formula, system, theory, remark, result
SiGe (F-43m) with Cd on 3.12% of the Ge sites (7.3×10²⁰ cm⁻³), "ordered alloy, periodic array of neutral dopants, at the undoped r2SCAN lattice", r²SCAN, not checked against measurements, "SOC-induced change in E_VBM − E_F (undoped host, rigid-band approximation, same hole concentration) 0.056 eV"
ZnO (P63mc) with Bi on 1.39% of the Zn sites (5.9×10²⁰ cm⁻³), "periodic array of neutral dopants, at the undoped r2SCAN lattice", r²SCAN, not checked against measurements, "SOC-induced change in E_F − E_CBM (undoped host, rigid-band approximation, same electron concentration) 0.000 eV"
"MgZnO2 (space group 26, Pmc2₁) with an Sb concentration of 6.6×10²⁰ cm⁻³ on Zn sites (3.12% of them)", "ordered alloy, periodic array of neutral dopants, at the undoped r2SCAN lattice, site symmetry m", r²SCAN, "not checked against measurements; another form is close in energy, and other methods may prefer it", "SOC-induced change in E_F − E_CBM (undoped host, rigid-band approximation, same electron concentration) 0.000 eV"
bulk ZnTe (F-43m) in which P substitutes for 6.25% of the Te (N_P = 1.1×10²¹ cm⁻³), "neutral dopants in a periodic supercell, undoped r2SCAN+rVV10 lattice parameters", r²SCAN, not checked against measurements, "SOC-induced change in E_VBM − E_F (undoped host, rigid-band approximation, same hole concentration) 0.173 eV"
"1.4×10²¹ cm⁻³ Cd-doped GaAlAs2 (P-4m2 host, Ga-site dopant fraction 12.5%)", "periodically doped ordered alloy, neutral impurities, r2SCAN cell parameters from before doping", r²SCAN, not checked against measurements, "SOC-induced change in E_VBM − E_F (undoped host, rigid-band approximation, same hole concentration) 0.094 eV"
InN (P63mc) with Se on 2.78% of the N sites (8.9×10²⁰ cm⁻³), "periodic array of neutral dopants, at the undoped r2SCAN lattice", r²SCAN, not checked against measurements, "SOC-induced change in E_F − E_CBM (undoped host, rigid-band approximation, same electron concentration) -0.002 eV"
rutile-phase GeO2 (space group P42/mnm) with 1.04% of the O atoms replaced by F (7.5×10²⁰ cm⁻³), "periodically repeated neutral dopants, lattice constants fixed at the undoped r2SCAN values", r²SCAN, not checked against measurements, "SOC-induced change in E_F − E_CBM (undoped host, rigid-band approximation, same electron concentration) 0.000 eV"
bulk BAs (F-43m) in which S substitutes for 6.25% of the As (N_S = 2.3×10²¹ cm⁻³), "periodically repeated neutral dopants, lattice constants fixed at the undoped r2SCAN values", r²SCAN, not checked against measurements, "SOC-induced change in E_F − E_CBM (undoped host, rigid-band approximation, same electron concentration) 0.000 eV"
manganese-doped InP (F-43m) with a dopant concentration of 6.1×10²⁰ atoms/cm³ (3.12% of the indium replaced), "neutral dopants periodically arranged on sites of -43m symmetry, undoped lattice constants from r2SCAN+rVV10", r²SCAN, not checked against measurements, "SOC-induced change in E_VBM − E_F (undoped host, rigid-band approximation, same hole concentration) 0.028 eV"
Si3Ge (space group P-4m2) in which Be replaces 2.08% of the Si atoms (7.5×10²⁰ cm⁻³), "ordered-alloy crystal, periodically repeated neutral dopant, C2v site next to 2 Si and 2 Ge, fixed undoped r2SCAN cell", r²SCAN, "not checked against measurements; another form is close in energy, and other methods may prefer it", "SOC-induced change in E_VBM − E_F (undoped host, rigid-band approximation, same hole concentration) 0.037 eV"
anatase TiO2 (I41/amd) with F on 0.781% of the O sites (4.6×10²⁰ cm⁻³), "periodic array of neutral dopants, at the undoped r2SCAN lattice", r²SCAN, not checked against measurements, "SOC-induced change in E_F − E_CBM (undoped host, rigid-band approximation, same electron concentration) 0.000 eV"
selenium-doped AlAs (F-43m) with a dopant concentration of 6.8×10²⁰ atoms/cm³ (3.12% of the arsenic replaced), "periodically repeated neutral dopants, lattice constants fixed at the undoped r2SCAN values", r²SCAN, not checked against measurements, "SOC-induced change in E_F − E_CBM (undoped host, rigid-band approximation, same electron concentration) 0.000 eV"
rutile GeO2 (P42/mnm) with Sb on 6.25% of the Ge sites (2.2×10²¹ cm⁻³), "periodic array of neutral dopants, at the undoped r2SCAN lattice", r²SCAN, not checked against measurements, "SOC-induced change in E_F − E_CBM (undoped host, rigid-band approximation, same electron concentration) 0.000 eV"